{"compound": "amorphous Ga-Zn oxide (Ga:Zn = 1:5)", "system": "O atom (bonded to 2 Ga and 1 Zn; 3.10 Å from the defect) at interstitial H (charge -1; as H on metal; nearest metals Zn at 1.6 Å, Zn at 1.8 Å, Zn at 3.1 Å, Zn at 3.2 Å and Ga at 3.3 Å)", "method": "r2SCAN", "remark": "such values missed their lab check; a learned potential made the glass; usually not the lowest form at this charge", "quadrupole coupling C_Q of ¹⁷O [MHz]": 3.61, "field-gradient asymmetry η": 0.55}
{"compound": "amorphous In2O3", "system": "O atom (bonded to 3 In at 2.04 to 2.11 Å) (the lower in coupling of 2 such), defect-free, quenched sample 5", "method": "HSE06 on r2SCAN geometries", "remark": "such values missed their lab check; a learned potential made the glass", "quadrupole coupling C_Q of ¹⁷O [MHz]": 5.28}
{"compound": "amorphous In-Ga-O with In:Ga = 1:5", "system": "O atom (bonded to 4 Ga; 3.15 Å from the defect) at an O vacancy (charge +2; the missing O was bonded to 3 Ga; nearest metals Ga at 1.8 Å, Ga at 2.0 Å, Ga at 2.3 Å, Ga at 2.5 Å and Ga at 3.2 Å)", "method": "HSE06 on r2SCAN geometries", "remark": "such values missed their lab check; a learned potential made the glass; includes a lasting rearrangement of the glass", "quadrupole coupling C_Q of ¹⁷O [MHz]": -3.43}
{"compound": "am-Ga2O3", "system": "O atom (bonded to 3 Ga; 2.17 Å from the defect) at interstitial H (charge +1; as a hydroxyl; nearest metals Ga at 2.4 Å, Ga at 2.5 Å, Ga at 3.0 Å, Ga at 3.1 Å and Ga at 3.2 Å)", "method": "HSE06 on r2SCAN geometries", "remark": "such values missed their lab check; a learned potential made the glass; the sign means little, as η is near 1", "quadrupole coupling C_Q of ¹⁷O [MHz]": -4.81}
{"compound": "amorphous In-Ga-Zn oxide (In:Ga:Zn = 4:1:1)", "system": "O atom (bonded to 2 In, 1 Ga and 1 Zn; 3.94 Å from the defect) at interstitial H (charge +1; as a hydroxyl; nearest metals Zn at 2.4 Å, Ga at 2.5 Å, In at 2.6 Å, In at 2.8 Å and In at 2.9 Å)", "method": "LAK on r2SCAN geometries", "remark": "such values missed their lab check; a learned potential made the glass", "quadrupole coupling C_Q of ¹⁷O [MHz]": 2.86}
{"compound": "amorphous In-Ga-Zn-O (In:Ga:Zn = 1:3:6)", "system": "O atom (bonded to 1 In, 1 Ga and 2 Zn; 2.64 Å from the defect) at an O vacancy holding two H (charge 0; as two H on metals; the missing O was bonded to 3 In and 1 Zn; nearest metals Zn at 2.3 Å, In at 2.3 Å, In at 2.4 Å, In at 2.5 Å and In at 3.0 Å)", "method": "HSE06 on r2SCAN geometries", "remark": "such values missed their lab check; a learned potential made the glass", "quadrupole coupling C_Q of ¹⁷O [MHz]": -1.34}
{"compound": "amorphous In-Zn-O with In:Zn = 1:1", "system": "O atom (bonded to 1 In and 2 Zn at 1.84 to 2.09 Å), quenched sample no. 5, free of defects", "method": "r2SCAN", "remark": "such values missed their lab check; a learned potential made the glass", "quadrupole coupling C_Q of ¹⁷O [MHz]": 5.10, "field-gradient asymmetry η": 0.59}
{"compound": "amorphous In-Ga-Zn-O (In:Ga:Zn = 2:3:1)", "system": "O atom (bonded to 1 In, 1 Ga and 2 Zn; 2.99 Å from the defect) at an O vacancy with one H 3.0 Å away (charge -1; as H on metal; the missing O was bonded to 2 Ga and 1 Zn; the metals nearest to the vacant site are Zn at 1.8 Å, In at 2.0 Å, In at 2.5 Å, Ga at 3.3 Å and Ga at 3.5 Å)", "method": "LAK on r2SCAN geometries", "remark": "such values missed their lab check; a learned potential made the glass; metals trap two of the electrons, and in HSE06 such forms are almost never as stable as charge +1; includes a lasting rearrangement of the glass; the sign means little, as η is near 1", "quadrupole coupling C_Q of ¹⁷O [MHz]": -2.47}
{"compound": "amorphous In-Ga-Zn-O (In:Ga:Zn = 3:2:1)", "system": "O atom (bonded to 1 In, 1 Ga and 2 Zn; 3.82 Å from the defect) at interstitial H (charge -1; as a hydroxyl; nearest metals Ga at 2.5 Å, In at 2.7 Å, In at 2.9 Å, In at 2.9 Å and In at 3.0 Å)", "method": "r2SCAN", "remark": "such values missed their lab check; a learned potential made the glass; it may ionize in a larger cell; metals trap two of the electrons, and in HSE06 such forms are almost never as stable as charge +1; includes a lasting rearrangement of the glass", "quadrupole coupling C_Q of ¹⁷O [MHz]": -2.19, "field-gradient asymmetry η": 0.58}
{"compound": "amorphous In-Ga-O with In:Ga = 1:2", "system": "O atom (bonded to 3 Ga at 1.89 to 2.05 Å), quenched sample no. 3, free of defects", "method": "HSE06 on r2SCAN geometries", "remark": "such values missed their lab check; a learned potential made the glass", "quadrupole coupling C_Q of ¹⁷O [MHz]": 6.19}
{"compound": "amorphous In-Ga-Zn-O (In:Ga:Zn = 3:1:1)", "system": "O atom (bonded to 2 In and 1 Zn; to 3 In and 1 Zn without the defect; 3.88 Å from the defect) at interstitial H (charge +1; as a hydroxyl; nearest metals Zn at 2.4 Å, Zn at 2.4 Å, In at 2.7 Å, In at 2.9 Å and Ga at 3.0 Å)", "method": "LAK on r2SCAN geometries", "remark": "such values missed their lab check; a learned potential made the glass; the sign means little, as η is near 1", "quadrupole coupling C_Q of ¹⁷O [MHz]": -3.81}
{"compound": "amorphous In-Zn oxide (In:Zn = 5:1)", "system": "O atom (of a hydroxyl; neighbours In at 2.17 Å (which has 6 O), In at 2.25 Å (6 O), In at 2.25 Å (5 O); H at 0.987 Å; 0.99 Å from the defect) at interstitial H (charge +1; as a hydroxyl; nearest metals In at 2.6 Å, In at 2.7 Å, In at 2.7 Å, In at 2.8 Å and In at 2.8 Å)", "method": "LAK on r2SCAN geometries", "remark": "such values missed their lab check; a learned potential made the glass", "quadrupole coupling C_Q of ¹⁷O [MHz]": -5.38, "field-gradient asymmetry η": 0.25}
{"compound": "amorphous In-Ga-Zn oxide (In:Ga:Zn = 5:1:6)", "system": "O atom (bonded to 1 In, 1 Ga and 1 Zn; 2.88 Å from the defect) at an O vacancy holding two H (charge +2; as one H on metal and a hydroxyl; the missing O was bonded to 4 Zn; nearest metals Zn at 1.9 Å, Zn at 1.9 Å, Zn at 2.0 Å, Zn at 2.0 Å and Ga at 3.6 Å)", "method": "r2SCAN", "remark": "such values missed their lab check; a learned potential made the glass", "quadrupole coupling C_Q of ¹⁷O [MHz]": 4.29, "field-gradient asymmetry η": 0.19}
{"compound": "amorphous In-Zn oxide (In:Zn = 1:2)", "system": "O atom (bonded to 2 In and 2 Zn; 3.94 Å from the defect) (the higher in coupling of 2 such) at an O vacancy holding two H (charge +2; as one H on metal and a hydroxyl; the missing O was bonded to 2 In and 2 Zn; nearest metals In at 2.1 Å, Zn at 2.1 Å, Zn at 2.4 Å, In at 2.8 Å and Zn at 3.0 Å)", "method": "HSE06 on r2SCAN geometries", "remark": "such values missed their lab check; a learned potential made the glass", "quadrupole coupling C_Q of ¹⁷O [MHz]": 1.82}
{"compound": "amorphous In-Ga-Zn-O (In:Ga:Zn = 2:1:3)", "system": "O atom (bonded to 2 Ga and 1 Zn; to 1 Ga and 2 Zn without the defect; 2.22 Å from the defect) at an O vacancy (charge +2; the missing O was bonded to 2 Ga and 2 Zn; nearest metals Ga at 2.1 Å, Zn at 2.2 Å, Zn at 2.4 Å, Ga at 2.4 Å and Zn at 3.2 Å)", "method": "LAK on r2SCAN geometries", "remark": "such values missed their lab check; a learned potential made the glass", "quadrupole coupling C_Q of ¹⁷O [MHz]": 5.00}
{"compound": "amorphous In-Ga-Zn-O (In:Ga:Zn = 2:1:2)", "system": "O atom (bonded to 2 In and 1 Zn; 2.03 Å from the defect) at interstitial H (charge -1; as a hydroxyl; nearest metals Zn at 2.4 Å, In at 2.5 Å, Zn at 2.7 Å, In at 2.9 Å and In at 3.0 Å)", "method": "HSE06 on r2SCAN geometries", "remark": "such values missed their lab check; a learned potential made the glass; it may ionize in a larger cell; metals trap two of the electrons, and in HSE06 such forms are almost never as stable as charge +1", "quadrupole coupling C_Q of ¹⁷O [MHz]": 5.51}